Calculated properties

PW91 gives B27 TiSi(100) (thickness t = 9.8 Å) a DOS within ~0.2 eV of E_F of 0.570 states/eV per atom.

LDA predicts that Si3Ge2Sn (space group #156) (+1% biaxial strain in the (0001) plane, indexed on the ordered cell) has a theoretical HOMO-LUMO energy gap ΔE_HL of 0.140 eV.

HSE06@PBE predicts that cristobalite-type BPO4 (space group I-4) has a theoretical width of the largest electronic gap close to E_F of 9.570 eV and a theoretical HOMO-LUMO energy gap ΔE_HL of 9.570 eV.

r²SCAN gives GaAlAsSb (space group Cm) a hole effective mass (harmonic mean over directions) of 0.132 m_e.

PBE gives a neutral vacancy on the oxygen sublattice (next to 1 Nb) in ordered LiTa0.5Nb0.5O3 (space group #38) (30 atoms per supercell) a largest host-atom relaxation distance of 0.654 Å.

PBE+D3(BJ) gives an atomically thin sheet of Sb2SeTe2 (space group #160) (1-layer slab) (remark: doubtful) a VBM depth below vacuum of 5.41 eV.

r²SCAN gives an atomically thin sheet of BiSb3Se3Te3 (space group #8) (1-layer slab) (remark: doubtful: it includes the strain energy of another functional's geometry) a formation energy of -0.20 eV atom⁻¹.

PBE+D3(BJ) gives an atomically thin sheet of TiVS4 (space group #10) (2-layer stack) a DOS within ~0.2 eV of E_F of 0.560 states/eV per atom.